First-principles data

In2Sb2Ga2Te9 in C2/m; rev-vdW-DF2; V/N 32.2 Å³/atom
lacunar spinel V4GeSe8 in F-43m, (001) surface, 15.1 Å film; DFT-r2SCAN; magnetic moment per atom 0.33 μ_B/atom
(11-20) Hf2Ni3CuAl2 surface in P3m1, film thickness 10.2 Å; DFT-HSE06; calculated bandgap 0.00 eV
EuRhAl4Si2 in P4/mmm, neutral Rh-on-Si antisite, supercell size: 32 atoms, reference: pure elements; DFT-PBEsol; formation energy E_f -1.17 eV